BaAl2Cl8 (P2/c) by r2SCAN+rVV10 => effective mass of electrons 0.60 m_0
CaPu4O12 (C2/m) by r2SCAN shifted to the HSE06 gap => calculated offset of the absorption onset above the band gap 0.01 eV, threshold energy for direct absorption of 10 per micrometer 2.17 eV, direct-transition absorption coefficient α(589 nm) 0.00 per μm, ideal solar conversion efficiency of a 0.5 micron thick PV cell without phonon-assisted absorption 20.0 %